Computed values

r2SCAN meta-GGA run on Ru (ruthenium metal), (10-11) surface, slab thickness = 6.1 Å finished: electron work function = 4.91 eV [measured: Ru (hexagonal close packed, P63/mmc): work function 4.71 eV]
DFT (PBEsol) run on scrutinyite (lead(IV) oxide), Lu_{Pb}, substituted fraction x = 1/16 finished: unit-cell edge length a = 5.087 Å, cell length b = 5.913 Å, c-axis length = 5.466 Å, mean dopant-site bond length (CN = 6) = 2.209 Å, relative change in volume per atom = -0.125 %
r2SCAN+rVV10 run on D019 Co3Pt(0001) surface, slab thickness = 8.2 Å finished: electron work function = 5.02 eV
SOGGA run on CsKI2O6 (Pm) finished: formation energy from the elements = -1.09 eV atom⁻¹
SCAN+rVV10 run on AuAg5(101) surface (P4/mmm), slab thickness = 11.2 Å (remark: doubtful: it includes the strain energy of another functional's geometry) finished: surface formation energy = 1.32 J/m2
HSE06 hybrid DFT run on LaPtSbO6(11-20) surface (P312), slab thickness = 5.3 Å finished: ⟨dNN⟩ = 1.941 Å, film thickness t from the outermost nuclear positions = 4.599 Å, shortest interatomic distance = 1.861 Å
DFT-LDA run on SrMo6Se8 (R-3), Te substituting for Se (3-fold site), 1 in 16 (remark: doubtful: it includes the strain energy of another functional's geometry) finished: substitution energy E_sub = 1.14 eV
HSE06 hybrid DFT run on Ni2SiO4 (Fd-3m), Be substituting for Ni, 12.5% Be finished: unit-cell edge length a = 8.003 Å, mean dopant-site bond length (CN = 6) = 2.016 Å, relative change in volume per atom = -1.658 %